DFT results

NiCu3 (Cmmm) by r2SCAN meta-GGA → ΔHf 0.02 eV/atom
Ba8N8Ru3 (C2/m) by r2SCAN meta-GGA → average Bader volume of Ba 27.3 Å3, average Bader volume of Ru 25.3 Å3, average Bader volume of N 17.3 Å3
MoS4Se4W3 (P-6m2) by r2SCAN+rVV10 → CBM effective mass 0.44 m_e
Sr3Ir4Ga2 (C2/m) by r2SCAN meta-GGA → reflectance at 450 nm 45 %, reflectance at 550 nm 43 %, reflectance at 633 nm 46 %, reflectance at 650 nm 46 %
Ca2AuSb (Amm2) by r2SCAN+rVV10 → unscreened Drude plasma energy 1.34 eV, lowest principal unscreened plasma frequency 0.93 eV, lowest plasmon energy ħω_pl 11.79 eV, absorptance averaged over the solar spectrum in the opaque limit 60 %, VLT (10 nm film) 27 %, energy width ΔE of the hyperbolic window 0.00 eV
Y4AuS2 (Cmcm) by r2SCAN meta-GGA → small-sphere absorption in water over the 400–700 nm range 27 μm²/μm³, small-sphere absorption in water over the 700–1350 nm range 7.9 μm²/μm³
Ba4HfMn3O12 (R-3m) by r2SCAN+U → pressure coefficient of the band gap dE_g/dP 37.0 meV/GPa, theoretical volume deformation potential of the band gap aV -5.00 eV, theoretical volume deformation potential of the minimum direct band gap -3.98 eV, fractional change in magnetic moment per fractional change in volume 0.40, bulk modulus B 135 GPa
O6VY3 (R-3) by r2SCAN+U → effective density of states for holes at T = 300 K 1.2e+21 cm^-3, energy separation to the next valence band of the same spin 0.00 eV, E_VBM − E_VBM(opposite spin) 2.19 eV
C10H10O2 (P-1) by r2SCAN+rVV10 → electron DOS effective mass 5.1 m_e, NC (300 K) 2.9e+20 cm^-3, energy offset of the second conduction band from the first 0.14 eV, mh 13 m_e, hole DOS effective mass 13 m_e, effective density of states for holes at T = 300 K 1.2e+21 cm^-3
C19H11NO2 (Pc) by r2SCAN+rVV10 shifted to the HSE06 gap → refractive index along a* (λ = 589 nm) 2.04, RI at 589 nm (along b) 2.37, refractive index n in the crystallographic c direction at λ = 589 nm 4.59
Y2MnAlC (P4/mmm) by r2SCAN meta-GGA (remark: metallic, and in good metals electrons carry most of the heat) → bulk/shear modulus ratio 1.33, longitudinal acoustic velocity 6.15 km s⁻¹, S-wave velocity VS 3.77 km s⁻¹, mean sound velocity vm 4.16 km s⁻¹, Debye temp. 461 K, minimum lattice thermal conductivity κ_min 1.1 W m⁻¹ K⁻¹
LaMg2Bi2 (P-3m1) by r2SCAN+rVV10 → average La Bader charge 1.42 e, average Mg Bader charge 1.51 e, average Bi Bader charge -2.22 e
TiMn5Al4 (P4/mmm) by r2SCAN meta-GGA → intraband plasma frequency 4.77 eV, r.m.s. Fermi speed 4.98 ×10⁵ m/s, bulk resistivity × electron mean free path 12.3 ×10⁻¹⁶ Ω m², lowest free-carrier plasma energy 3.66 eV, maximum plasma frequency 5.24 eV, product of resistivity and electron mean free path along the most favourable axis 9.84 ×10⁻¹⁶ Ω m²
Pb2PtRb (Cmcm) by r2SCAN meta-GGA → Rb 4p PDOS per atom integrated over occupied states 6.0, barycentre of the filled part of the Rb 4p band referenced to the Fermi energy -12.27 eV, Pt 5d PDOS per atom integrated over occupied states 9.1, barycentre of the filled part of the Pt 5d band referenced to the Fermi energy -2.77 eV, Pb 6s PDOS per atom integrated over occupied states 1.7, barycentre of the filled part of the Pb 6s band referenced to the Fermi energy -8.33 eV
CMo2PrSi2 (P4/mmm) by r2SCAN meta-GGA → minimum molybdenum–carbon bond distance d_min 2.11 angstrom, shortest Si–Si distance 2.43 angstrom, minimum praseodymium–carbon bond distance d_min 2.72 angstrom
InRh4TiZn2 (P4/mmm) by r2SCAN meta-GGA → elastic constant C11 318 GPa, elastic constant C12 114 GPa, elastic constant C13 157 GPa, elastic constant C33 271 GPa, elastic constant C44 103 GPa, elastic constant C66 72.3 GPa